## amorphous-phase InGaZnO4, O atom (bonded to 3 Ga; 2.81 Å from the defect) at interstitial H (charge -1; as a hydroxyl; nearest metals Zn at 2.4 Å, Ga at 2.5 Å, Ga at 2.5 Å, In at 2.7 Å and Zn at 3.2 Å)
HSE06 on r2SCAN geometries results
remark: such values missed their lab check; a learned potential made the glass; metals trap two of the electrons, and in HSE06 such forms are almost never as stable as charge +1; includes a lasting rearrangement of the glass
quadrupole coupling C_Q of ¹⁷O: 4.89 MHz